HISS+SOC predicts that TiAl2Si in I4/mmm has a lowest optical phonon at the zone centre (negative if imaginary) of 219.8 cm⁻¹.

PBEsol predicts that ordered Cd0.25Hg0.75Te in R3m, #160 (P = 0.5 GPa) has a lowest optical phonon at the zone centre (negative if imaginary) of 17.79 cm⁻¹.

LDA predicts that MnAlSi in I4mm has a lowest optical phonon at the zone centre (negative if imaginary) of 313.6 cm⁻¹.

PBEsol predicts that Ni2 Ru1 Zn3 in P4/mmm, #123 has a lowest optical phonon at the zone centre (negative if imaginary) of 123.0 cm⁻¹.

PET-MAD-S 1.6 (machine-learned potential) predicts that TiPt2Ga in P63/mmc has a lowest optical phonon at the zone centre (negative if imaginary) of 42.25 cm⁻¹.

r²SCAN+D3(BJ) predicts that Lu2Hf2O5Se2 in I4/mmm (on the lattice of La2Hf2O5Se2) has a lowest optical phonon at the zone centre (negative if imaginary) of 39.15 cm⁻¹, a mean electronic relative permittivity of 5.219, a long-wavelength refractive index (mean over directions) of 2.285 and a birefringence (extraordinary less ordinary index) of -0.081.

PBEsol gives Au1 Cd2 Ga1 Te4 in I-42m, #121 a lowest optical phonon at the zone centre (negative if imaginary) of 26.30 cm⁻¹.

r2SCAN predicts that Co2 La1 Lu1 Si2 in Imma, #74 (uniaxial [100] strain of +2.4%) has a lowest optical phonon at the zone centre (negative if imaginary) of 91.42 cm⁻¹.